DFT results

amorphous In-Ga oxide (In:Ga = 1:1), O atom (bonded to 1 In and 2 Ga; 2.67 Å from the defect) at an O vacancy with one H 2.1 Å away (charge -1; as H on metal; the missing O was bonded to 2 In and 1 Ga; the metals nearest to the vacant site are Ga at 1.6 Å, In at 2.0 Å, In at 2.2 Å, In at 3.7 Å and Ga at 3.7 Å) by r2SCAN meta-GGA (remark: such values missed their lab check; a learned potential made the glass; it may ionize in a larger cell; metals trap two of the electrons, and in HSE06 such forms are almost never as stable as charge +1) => quadrupole coupling C_Q of ¹⁷O 4.74 MHz, field-gradient asymmetry η 0.62
Ge(100)-(2×1), with one H on each dimer atom, reaction Ge-H* + ZrCl4 → Ge-ZrCl3* + HCl (ligand exchange on a hydrogen-ended surface), 1.28 nm² cell by ωB97M-V//r2SCAN+rVV10 (remark: not checked against measurements) => activation barrier (from the adsorbed state) 1.64 eV, transition-state energy (relative to the separated reactants) 0.95 eV, reverse barrier (from the adsorbed products) 0.28 eV, overall barrier (largest rise from any state to a later one, desorption included) 1.77 eV